Simulation summary

Within PET-OMat-S+D3(BJ) (machine-learned potential), Sn2Se3S in C2 (remark: doubtful: it relaxed to a cell whose proportions differ from the given one's by over 8%) is found to have a polycrystalline transverse sound velocity of 1.628 km s⁻¹ and a θD from the mean sound velocity of 175.1 K. tetragonal Sc3Cu2Al in P4/mmm, #123 was studied in DFT (PBEsol), where its frequency of the lowest Γ-point optical mode (negative values denote imaginary frequencies) equals 99.21 1/cm.